r2SCAN+rVV10 gives a surface Cu atom (bonded to O, and to Cl of the adsorbate; 0.6 Å below the adsorbate-free surface's top heavy atom) beside reacted Si2Cl6 (split into Cl4Si2 (on Cu and O) and 2 × Cl (on Cu)) on clean (111) surface of Cu2O (coverage 0.81 × 10¹⁴ cm⁻²) (remark: another termination may be more stable; the surface is metastable, as it has a lower form; other products may be lower) a Cu-O bond distance of 1.90 Å and a Cu–Cl(ads) bond length of 2.23 Å.